alpha-Al₂O₃, Ga_Al-La_Al pair, charge +2, spin 1, about C1 symmetry, nucleus: La with 10 O at 2.14 to 3.01 Å, part of the defect, 4.19 Å from the atom with the most spin by HSE06 (remark: the isotropic part lacks core polarization) => lanthanum-139 principal hyperfine constant closest to zero 27.5 MHz, intermediate-magnitude principal value of the ¹³⁹La hyperfine tensor 51.1 MHz, principal ¹³⁹La hyperfine coupling of largest magnitude 102 MHz
hexagonal La₂O₃ (space group P3̄m1), Al_La-V_O pair, charge -2, spin 1, on the O site with 4 La at a mean 2.39 Å, about C1 symmetry, nucleus: La with 6 O at 2.35 to 2.84 Å, 3.83 Å from the atom with the most spin by HSE06 (remark: hardly checked against measurements for such a metal; the ground state is unsure; probably depends on the cell's size; the orbital term is left out, and may be large; the isotropic part lacks core polarization) => lanthanum-139 principal hyperfine constant closest to zero 53.4 MHz, intermediate-magnitude principal value of the ¹³⁹La hyperfine tensor 57.4 MHz, principal ¹³⁹La hyperfine coupling of largest magnitude 63.6 MHz
ZrHfO₄ (space group Pc), Al_Hf-La_Zr pair, polar orthorhombic phase, Hf and Zr in alternate (001) planes, charge -1, spin 1/2, about C1 symmetry, nucleus: La with 8 O at 2.32 to 2.75 Å, part of the defect, 2.5 Å from the atom with the most spin by HSE06 (remark: this charge is never the stable one; the isotropic part lacks core polarization) => lanthanum-139 principal hyperfine constant closest to zero 23.4 MHz, intermediate-magnitude principal value of the ¹³⁹La hyperfine tensor 23.8 MHz, principal ¹³⁹La hyperfine coupling of largest magnitude 77.5 MHz
monoclinic HfO₂, La_Hf-Y_Hf pair, charge -1, spin 1/2, about C1 symmetry, nucleus: La with 7 O at 2.24 to 2.44 Å, part of the defect, 2.3 Å from the atom with the most spin by HSE06 (remark: this charge is never the stable one; the isotropic part lacks core polarization) => lanthanum-139 principal hyperfine constant closest to zero 119 MHz, intermediate-magnitude principal value of the ¹³⁹La hyperfine tensor 120 MHz, principal ¹³⁹La hyperfine coupling of largest magnitude 280 MHz
monoclinic ZrO₂ (space group P2₁/c), La_Zr-La_Zr pair, charge -1, spin 1/2, about C1 symmetry, nucleus: La with 7 O at 2.25 to 2.44 Å, part of the defect, 4.38 Å from the atom with the most spin by HSE06 (remark: this charge is never the stable one; the isotropic part lacks core polarization) => lanthanum-139 principal hyperfine constant closest to zero 6.06 MHz, intermediate-magnitude principal value of the ¹³⁹La hyperfine tensor 6.16 MHz, principal ¹³⁹La hyperfine coupling of largest magnitude 15.3 MHz